Computed values

Ru(chd)(CO)3 adsorbed on Ru(0001) (chd: 1,3-cyclohexadiene) was studied in rev-vdW-DF2, where its shortest Ru-Ru bond length at the adsorbate/surface interface equals 2.77 Å, its shortest C-Ru distance (adsorbate C, surface Ru) equals 2.14 Å, its shortest O-Ru distance (adsorbate O, surface Ru) equals 2.13 Å, its length of the longest Ru-C bond within the adsorbed species equals 2.26 Å, its r_max(C–C), adsorbate-internal bonds equals 1.54 Å and its length of the longest C-O bond within the adsorbed species equals 1.26 Å.